DFT results

Compound, Case, Theory, Remark, Result
amorphous In-Ga-Zn oxide (In:Ga:Zn = 1:2:1), "In atom (neighbours O at 2.07, 2.07, 2.13, 2.22, 2.40 and 2.47 Å; nearest metal Ga at 3.11 Å; 4.64 Å from the defect) at an O vacancy (charge +1; the missing O was bonded to 1 In and 2 Ga; nearest metals Ga at 1.6 Å, Ga at 2.8 Å, In at 2.8 Å, In at 2.9 Å and Zn at 3.2 Å)", HSE06 on r²SCAN geometries, a learned potential made the glass; this form is never the stable one in HSE06, l = 0 component of the spin population in the atom's PAW augmentation sphere 0.005 electrons; p-orbital spin population in the atom's PAW sphere 0.001 electrons; on-site d spin population (PAW sphere) 0.000 electrons
underdense amorphous InGaZnO₄ of density 5.53 g/cm³, "O atom (neighbours Ga at 1.81 Å (which has 4 O), Zn at 1.97 Å (4 O), In at 2.15 Å (5 O); 2.81 Å from the defect) at an O vacancy (charge +1; the missing O was bonded to 2 In and 1 Ga; nearest metals Ga at 1.3 Å, In at 1.9 Å, In at 2.7 Å, Ga at 3.3 Å and Zn at 3.6 Å)", HSE06 on r²SCAN geometries, a learned potential made the glass; this form is never the stable one in HSE06, l = 0 component of the spin population in the atom's PAW augmentation sphere 0.003 electrons; p-orbital spin population in the atom's PAW sphere 0.051 electrons
amorphous gallium zinc oxide with an atomic Ga:Zn ratio of 1:1, "O atom (neighbours Ga at 1.90 Å (which has 3 O), Zn at 1.93 Å (3 O), Zn at 2.03 Å (4 O), Zn at 2.22 Å (6 O); 2.54 Å from the defect) at an O vacancy (charge +1; the missing O was bonded to 2 Ga and 2 Zn; nearest metals Ga at 1.8 Å, Ga at 1.8 Å, Zn at 2.3 Å, Zn at 2.4 Å and Zn at 3.5 Å)", r²SCAN, a learned potential made the glass; this form is never the stable one in HSE06, l = 0 component of the spin population in the atom's PAW augmentation sphere 0.009 electrons; p-orbital spin population in the atom's PAW sphere 0.081 electrons
"In-Ga-Zn oxide (amorphous, 2:1:3 metal atomic ratio)", "H atom (neighbours Zn at 1.69 Å (which has 3 O), In at 2.10 Å (4 O); nearest O at 2.75 and 2.83 Å) at an O vacancy holding one H (charge 0; as H on metal; the missing O was bonded to 2 In, 1 Ga and 1 Zn; nearest metals Zn at 2.1 Å, In at 2.2 Å, In at 2.2 Å, Ga at 2.2 Å and Zn at 3.4 Å)", HSE06 on r²SCAN geometries, a learned potential made the glass; this form is never the stable one in HSE06, l = 0 component of the spin population in the atom's PAW augmentation sphere 0.032 electrons
amorphous In-Ga oxide (In:Ga = 1:2), "Ga atom (neighbours O at 1.78, 1.84 and 1.85 Å; nearest metal In at 2.88 Å; 4.68 Å from the defect) with the most spin in its sphere at an O vacancy holding one H (charge 0; as H on metal; the missing O was bonded to 1 In and 2 Ga; nearest metals Ga at 1.6 Å, Ga at 1.7 Å, In at 2.9 Å, Ga at 3.1 Å and Ga at 3.2 Å)", r²SCAN, a learned potential made the glass; this form is never the stable one in HSE06, l = 0 component of the spin population in the atom's PAW augmentation sphere 0.082 electrons; p-orbital spin population in the atom's PAW sphere 0.118 electrons; on-site d spin population (PAW sphere) 0.011 electrons
"In-Ga-Zn oxide (amorphous, 2:3:1 metal atomic ratio)", "In atom (neighbours O at 2.04, 2.12, 2.16 and 2.49 Å; nearest metal Ga at 3.09 Å; 1.72 Å from the defect) with the most spin in its sphere at an O vacancy (charge +1; the missing O was bonded to 2 In and 1 Ga; nearest metals In at 1.7 Å, Ga at 1.8 Å, In at 2.5 Å, Ga at 2.9 Å and Zn at 3.0 Å)", HSE06 on r²SCAN geometries, a learned potential made the glass; this form is never the stable one in HSE06, l = 0 component of the spin population in the atom's PAW augmentation sphere 0.082 electrons; p-orbital spin population in the atom's PAW sphere 0.058 electrons; on-site d spin population (PAW sphere) 0.008 electrons
amorphous gallium zinc oxide with an atomic Ga:Zn ratio of 5:1, "Ga atom (neighbours O at 1.81, 1.84, 1.86 and 1.94 Å; nearest metal Ga at 3.06 Å; 3.1 Å from the defect) at an O vacancy (charge +1; the missing O was bonded to 2 Ga and 2 Zn; nearest metals Ga at 2.0 Å, Ga at 2.1 Å, Zn at 2.5 Å, Zn at 2.7 Å and Ga at 3.1 Å)", HSE06 on r²SCAN geometries, a learned potential made the glass; this form is never the stable one in HSE06, l = 0 component of the spin population in the atom's PAW augmentation sphere 0.006 electrons; p-orbital spin population in the atom's PAW sphere 0.003 electrons; on-site d spin population (PAW sphere) 0.001 electrons
"In-Ga-Zn oxide (amorphous, 5:1:6 metal atomic ratio)", "In atom (neighbours O at 2.10, 2.11, 2.12, 2.14 and 2.18 Å; nearest metal Zn at 2.96 Å; 4.4 Å from the defect) at an O vacancy (charge +1; the missing O was bonded to 1 In and 3 Zn; nearest metals Zn at 1.8 Å, In at 2.0 Å, Zn at 2.5 Å, Zn at 2.8 Å and Zn at 3.7 Å)", r²SCAN, a learned potential made the glass; it may ionize in a larger cell; this form is never the stable one in HSE06, l = 0 component of the spin population in the atom's PAW augmentation sphere 0.002 electrons; p-orbital spin population in the atom's PAW sphere 0.000 electrons; on-site d spin population (PAW sphere) 0.000 electrons
amorphous In-Zn oxide (In:Zn = 1:3), "In atom (neighbours O at 2.07, 2.07, 2.16, 2.22 and 2.35 Å; nearest metal Zn at 3.16 Å; 4.99 Å from the defect) at an O vacancy (charge +1; the missing O was bonded to 2 In and 2 Zn; nearest metals Zn at 1.8 Å, In at 2.1 Å, Zn at 2.2 Å, In at 2.9 Å and Zn at 3.0 Å)", r²SCAN, a learned potential made the glass; it may ionize in a larger cell; this form is never the stable one in HSE06, l = 0 component of the spin population in the atom's PAW augmentation sphere 0.001 electrons; p-orbital spin population in the atom's PAW sphere 0.002 electrons; on-site d spin population (PAW sphere) 0.001 electrons
amorphous gallium zinc oxide with an atomic Ga:Zn ratio of 1:5, "Zn atom (neighbours O at 1.95, 1.95 and 1.98 Å; nearest metal Zn at 2.65 Å; 1.37 Å from the defect) with the most spin in its sphere at an O vacancy (charge +1; the missing O was bonded to 1 Ga and 3 Zn; nearest metals Zn at 1.4 Å, Zn at 2.1 Å, Zn at 2.2 Å, Ga at 2.3 Å and Zn at 3.4 Å)", HSE06 on r²SCAN geometries, a learned potential made the glass; this form is never the stable one in HSE06, l = 0 component of the spin population in the atom's PAW augmentation sphere 0.073 electrons; p-orbital spin population in the atom's PAW sphere 0.071 electrons; on-site d spin population (PAW sphere) 0.004 electrons
"In-Ga-Zn oxide (amorphous, 1:3:2 metal atomic ratio)", "Zn atom (neighbours O at 2.01, 2.02, 2.09 and 2.10 Å; H at 1.94 Å; nearest metal Ga at 2.89 Å; 1.94 Å from the defect) at interstitial H (charge 0; as H on metal; nearest metals Zn at 1.9 Å, In at 2.2 Å, Ga at 2.2 Å, Ga at 3.1 Å and Ga at 3.3 Å)", LAK on r²SCAN geometries, a learned potential made the glass; the structure isn't a minimum in HSE06; this form is never the stable one in HSE06, l = 0 component of the spin population in the atom's PAW augmentation sphere -0.004 electrons; p-orbital spin population in the atom's PAW sphere 0.001 electrons; on-site d spin population (PAW sphere) 0.025 electrons
amorphous indium gallium oxide with an atomic In:Ga ratio of 1:1, "O atom (neighbours Ga at 1.81 Å (which has 3 O), Ga at 1.96 Å (5 O), In at 2.19 Å (5 O); 3.11 Å from the defect) at an O vacancy (charge +1; the missing O was bonded to 1 In and 2 Ga; nearest metals Ga at 1.8 Å, Ga at 1.9 Å, In at 2.3 Å, In at 3.5 Å and Ga at 3.6 Å)", HSE06 on r²SCAN geometries, a learned potential made the glass; this form is never the stable one in HSE06, l = 0 component of the spin population in the atom's PAW augmentation sphere 0.004 electrons; p-orbital spin population in the atom's PAW sphere 0.045 electrons
"In-Ga-Zn oxide (amorphous, 3:2:1 metal atomic ratio)", "H atom (neighbours Zn at 1.67 Å (which has 4 O); nearest O at 2.22 and 2.55 Å) with the most spin in its sphere at interstitial H (charge 0; as H on metal; nearest metals Zn at 1.7 Å, Zn at 2.3 Å, Ga at 2.9 Å, Ga at 3.2 Å and Ga at 3.3 Å)", r²SCAN, a learned potential made the glass; the structure isn't a minimum in HSE06; this form is never the stable one in HSE06, l = 0 component of the spin population in the atom's PAW augmentation sphere 0.210 electrons
amorphous indium gallium oxide with an atomic In:Ga ratio of 1:5, "O atom (neighbours Ga at 1.86 Å (which has 4 O), Ga at 1.93 Å (5 O), In at 2.04 Å (5 O); 2.59 Å from the defect) at interstitial H (charge 0; as unbonded H; nearest metals Ga at 2.2 Å, Ga at 2.9 Å, Ga at 3.0 Å, Ga at 3.1 Å and Ga at 3.1 Å)", LAK on r²SCAN geometries, a learned potential made the glass; this form is never the stable one in HSE06, l = 0 component of the spin population in the atom's PAW augmentation sphere 0.001 electrons; p-orbital spin population in the atom's PAW sphere 0.031 electrons
"In-Ga-Zn oxide (amorphous, 1:1:2 metal atomic ratio)", "Zn atom (neighbours O at 1.88, 1.91 and 1.94 Å; H at 1.73 Å; nearest metal Ga at 2.85 Å; 1.73 Å from the defect) at interstitial H (charge 0; as H on metal; nearest metals Zn at 1.7 Å, Zn at 2.0 Å, Ga at 2.6 Å, Ga at 3.3 Å and In at 3.3 Å)", LAK on r²SCAN geometries, a learned potential made the glass; the structure isn't a minimum in HSE06; this form is never the stable one in HSE06, l = 0 component of the spin population in the atom's PAW augmentation sphere -0.011 electrons; p-orbital spin population in the atom's PAW sphere 0.012 electrons; on-site d spin population (PAW sphere) 0.055 electrons
amorphous In-Zn oxide (In:Zn = 1:1), "Zn atom (neighbours O at 1.84, 1.89 and 2.01 Å; nearest metal Zn at 2.82 Å; 2.4 Å from the defect) at an O vacancy (charge +1; the missing O was bonded to 1 In and 3 Zn; nearest metals In at 1.7 Å, Zn at 2.2 Å, Zn at 2.4 Å, Zn at 2.9 Å and Zn at 3.3 Å)", LAK on r²SCAN geometries, a learned potential made the glass; it may ionize in a larger cell; this form is never the stable one in HSE06, l = 0 component of the spin population in the atom's PAW augmentation sphere 0.001 electrons; p-orbital spin population in the atom's PAW sphere 0.015 electrons; on-site d spin population (PAW sphere) 0.017 electrons
amorphous indium zinc oxide with an atomic In:Zn ratio of 1:2, "In atom (neighbours O at 2.06, 2.07, 2.08 and 2.09 Å; H at 1.96 Å; nearest metal Zn at 2.85 Å; 1.96 Å from the defect) at interstitial H (charge 0; as H on metal; nearest metals Zn at 1.7 Å, In at 2.0 Å, Zn at 2.3 Å, In at 2.8 Å and In at 2.9 Å)", HSE06 on r²SCAN geometries, a learned potential made the glass; the structure isn't a minimum in HSE06; this form is never the stable one in HSE06, l = 0 component of the spin population in the atom's PAW augmentation sphere -0.010 electrons; p-orbital spin population in the atom's PAW sphere 0.001 electrons; on-site d spin population (PAW sphere) 0.022 electrons
amorphous Ga-Zn oxide (Ga:Zn = 1:2), "Zn atom (neighbours O at 1.90, 1.98 and 2.10 Å; H at 1.68 Å; nearest metal Zn at 2.78 Å; 1.68 Å from the defect) at an O vacancy holding one H (charge 0; as H on metal; the missing O was bonded to 1 Ga and 3 Zn; nearest metals Ga at 2.0 Å, Zn at 2.0 Å, Zn at 2.3 Å, Zn at 2.6 Å and Ga at 3.5 Å)", r²SCAN, a learned potential made the glass; this form is never the stable one in HSE06, l = 0 component of the spin population in the atom's PAW augmentation sphere 0.004 electrons; p-orbital spin population in the atom's PAW sphere 0.005 electrons; on-site d spin population (PAW sphere) 0.002 electrons
amorphous In-Ga-Zn oxide (In:Ga:Zn = 1:3:6), "Zn atom (neighbours O at 1.89, 1.95, 1.97 and 1.99 Å; nearest metal In at 2.88 Å; 6.0 Å from the defect) at an O vacancy holding one H (charge 0; as H on metal; the missing O was bonded to 1 Ga and 3 Zn; nearest metals Zn at 1.5 Å, Ga at 2.1 Å, Zn at 2.6 Å, Zn at 3.1 Å and Ga at 3.2 Å)", r²SCAN, a learned potential made the glass; this form is never the stable one in HSE06, l = 0 component of the spin population in the atom's PAW augmentation sphere 0.002 electrons; p-orbital spin population in the atom's PAW sphere 0.003 electrons; on-site d spin population (PAW sphere) 0.002 electrons
"In-Ga-Zn oxide (amorphous, 3:1:2 metal atomic ratio)", "In atom (neighbours O at 2.11, 2.14, 2.15, 2.27 and 2.53 Å; H at 1.87 Å; nearest metal Zn at 2.95 Å; 1.87 Å from the defect) at an O vacancy holding one H (charge 0; as H on metal; the missing O was bonded to 2 In, 1 Ga and 1 Zn; nearest metals Zn at 1.9 Å, Ga at 2.0 Å, In at 2.1 Å, In at 2.2 Å and Ga at 3.7 Å)", LAK on r²SCAN geometries, a learned potential made the glass; it may ionize in a larger cell; this form is never the stable one in HSE06, l = 0 component of the spin population in the atom's PAW augmentation sphere 0.011 electrons; p-orbital spin population in the atom's PAW sphere 0.010 electrons; on-site d spin population (PAW sphere) 0.003 electrons